First-principles data

At the r2SCAN level, triclinic RbPt(SO4)2 in #2 shows a per-axis rms displacement of Rb atoms from equilibrium at 0 K of 0.055 Å, a per-axis rms displacement of Pt atoms from equilibrium at 0 K of 0.034 Å, a per-axis rms displacement of S atoms from equilibrium at 0 K of 0.046 Å and a per-axis rms displacement of O atoms from equilibrium at 0 K of 0.064 Å. According to r2SCAN, orthorhombic CoRh4Ga3 in #47 has a mean Bader charge on cobalt atoms of 0.47 e, a mean Bader charge on rhodium atoms of -0.62 e and a mean Bader charge on gallium atoms of 0.67 e. According to r2SCAN with spin–orbit coupling, tetragonal FePd3Zn2 in #123 has a m_orb(Fe) for M ∥ c of 0.079 μB and a Fe orbital moment for magnetization along the a axis of 0.049 μB. According to r2SCAN with HSE06 band edges, an iron atom occupying a hafnium lattice site in tetragonal Hf2ON2 in #139 has a (-/2-) double acceptor level below the conduction band of 0.22 eV.